Calculated properties

DD-r²SCAN gives the Zn–vacancy pair (V<sub>Si</sub>–Zn<sub>Si</sub>) in Si (lowest formation energy configuration for each q) a (0/-) level relative to the valence band maximum of 0.71 eV, a rate of change with pressure of E<sub>T</sub> − E<sub>V</sub> for the (0/-1) level of 0 meV/GPa and a pressure coefficient of the (0/-1) transition level relative to the conduction band, as depth below the CBM of -17 meV/GPa.
DD-RSH-CAM predicts that Pt replacing Si (Pt<sub>Si</sub>) in quartz (SiO<sub>2</sub>) [P3<sub>2</sub>21] (remark: spin-orbit coupling matters here, and is left out; less sure for a partly filled d or f shell; the host's gap may be too wide) has a (+/0) level relative to the valence band maximum of 2.81 eV, a (+/0) level's depth below the conduction band minimum of 8.11 eV, a (0/-) level relative to the valence band maximum of 5.18 eV, a (0/-) level's depth below the conduction band minimum of 5.74 eV, a (-/2-) level relative to the valence band maximum of 7.43 eV and a (-/2-) level's depth below the conduction band minimum of 3.49 eV.
DFT-HSE06 gives Ga replacing Hf (Ga<sub>Hf</sub>) in ordered Hf<sub>0.5</sub>Zr<sub>0.5</sub>O<sub>2</sub> [Pc] (total magnetic moment 1 μB for q = -2 and 0 μB for q = -3) (remark: one charge is never the lowest (negative U); the same atoms are lower as another defect) a (2-/3-) level relative to the valence band maximum of 5.18 eV and a (2-/3-) level's depth below the conduction band minimum of 0.43 eV.
r²SCAN+rVV10 with HSE06 band edges predicts that Cu replacing Ga (Cu<sub>Ga</sub>) in gallium antimonide GaSb (remark: an unsure finite-size correction; spin-orbit coupling matters here, and is left out; less sure for a partly filled d or f shell; a charge may not be stable; this method missed its lab check) has a (-/2-) level relative to the valence band maximum of 0.29 eV and a (-/2-) level's depth below the conduction band minimum of 0.59 eV.
r²SCAN+rVV10 gives a vacancy of Te in free-standing monolayer 2H-MoTe2 (remark: the carrier is lower when delocalised; such values missed their lab check) a (+/0) level relative to the valence band maximum of -0.56 eV, a (+/0) level's depth below the conduction band minimum of 1.73 eV and a (+1/0) charge transition level relative to the vacuum level of -5.63 eV.
DD-r²SCAN gives Ti replacing Sn (Ti<sub>Sn</sub>) in rutile SnO<sub>2</sub> (lowest formation energy configuration for each q) (remark: not checked against measurements) a (+/0) level relative to the valence band maximum of 0.87 eV, a rate of change with pressure of E<sub>T</sub> − E<sub>V</sub> for the (+1/0) level of -10 meV/GPa and a pressure coefficient of the (+1/0) transition level relative to the conduction band, as depth below the CBM of 64 meV/GPa.
dielectric-dependent range-separated hybrid r²SCAN predicts that W-site Y in free-standing 2H-WS<sub>2</sub> single layer (remark: such values missed their lab check) has a (-/2-) level relative to the valence band maximum of 2.39 eV, a (-/2-) level's depth below the conduction band minimum of 0.54 eV and a (-1/-2) charge transition level relative to the vacuum level of -4.04 eV.
DFT-r2SCAN predicts that Na replacing Ga (Na<sub>Ga</sub>) in gallium nitride GaN (lowest formation energy configuration for each q) (remark: not checked against measurements) has a (-/2-) level relative to the valence band maximum of 0.90 eV, a rate of change with pressure of E<sub>T</sub> − E<sub>V</sub> for the (-1/-2) level of 2 meV/GPa and a pressure coefficient of the (-1/-2) transition level relative to the conduction band, as depth below the CBM of 33 meV/GPa.
HISS predicts that Te replacing O (Te<sub>O</sub>) in monoclinic HfO<sub>2</sub> (O site with 4 Hf ligands, mean bond length 2.20 Å, net spin moment 1 μB when the charge is +5 and 0 μB when it is +4, metastable geometry at charge +4) (remark: it has rearranged away from the named sites; one charge is never the lowest (negative U); an unsure charge correction; this method missed its lab check) has a (5+/4+) level relative to the valence band maximum of 1.58 eV and a (5+/4+) level's depth below the conduction band minimum of 4.99 eV.
DFT-HSE06 gives Ru replacing Ti (Ru<sub>Ti</sub>) in cubic SrTiO<sub>3</sub> [Pm-3m] (remark: less sure for a partly filled d or f shell; the host's gap is unsure) a (+/0) level relative to the valence band maximum of 1.95 eV, a (+/0) level's depth below the conduction band minimum of 1.38 eV, a (0/-) level relative to the valence band maximum of 2.32 eV, a (0/-) level's depth below the conduction band minimum of 1.01 eV, a (-/2-) level relative to the valence band maximum of 2.66 eV and a (-/2-) level's depth below the conduction band minimum of 0.67 eV.
r²SCAN+rVV10 gives Sn on Hf's site in free-standing monolayer 1T-HfSe2 (remark: such values missed their lab check) a (0/-) level relative to the valence band maximum of 0.75 eV, a (0/-) level's depth below the conduction band minimum of 0.20 eV, a (0/-1) charge transition level relative to the vacuum level of -5.15 eV, a (-/2-) level relative to the valence band maximum of 1.11 eV, a (-/2-) level's depth below the conduction band minimum of -0.16 eV and a (-1/-2) charge transition level relative to the vacuum level of -4.79 eV.
HSE06 + a hydrogenic model with r²SCAN's band mass gives Ta replacing Sn (Ta<sub>Sn</sub>) in α-SnO [P4/nmm] (remark: an unsure finite-size correction; spin-orbit coupling matters here, and is left out; less sure for a partly filled d or f shell; this method missed its lab check) a (+/0) level relative to the valence band maximum of 0.33 eV and a (+/0) level's depth below the conduction band minimum of 0.01 eV.
r²SCAN+rVV10 with HSE06 band edges gives Zn replacing W (Zn<sub>W</sub>) in 2H-WSe<sub>2</sub> [P6<sub>3</sub>/mmc] (remark: a charge may not be stable) a (+/0) level relative to the valence band maximum of 0.10 eV and a (+/0) level's depth below the conduction band minimum of 1.40 eV.
DFT-HSE06 gives a H interstitial (H<sub>i</sub>) in B1 N1 [F-43m] (lowest formation energy configuration for each q) (remark: not checked against measurements) a (+/0) level relative to the valence band maximum of 3.96 eV, a rate of change with pressure of E<sub>T</sub> − E<sub>V</sub> for the (+1/0) level of 7 meV/GPa and a pressure coefficient of the (+1/0) transition level relative to the conduction band, as depth below the CBM of -3 meV/GPa.
DD-RSH-CAM gives interstitial Cu in wurtzite ZnO [P63mc] (remark: a lower state may be missing; less sure for a partly filled d or f shell; the host's gap may be too wide; this method missed its lab check) a (2+/+) level relative to the valence band maximum of 2.58 eV and a (2+/+) level's depth below the conduction band minimum of 1.37 eV.
r²SCAN with HSE06 band edges predicts that C replacing N (C<sub>N</sub>) in Al7 B1 N8 [Cm] (ordered alloy, substitution at a 2a site surrounded by 1 boron and 3 aluminum atoms, on average 1.83 Å away) (remark: the host's gap may be too narrow; this method missed its lab check) has a (2+/0) level relative to the valence band maximum of 1.25 eV, a (2+/0) level's depth below the conduction band minimum of 3.84 eV, a (0/-) level relative to the valence band maximum of 1.80 eV and a (0/-) level's depth below the conduction band minimum of 3.28 eV.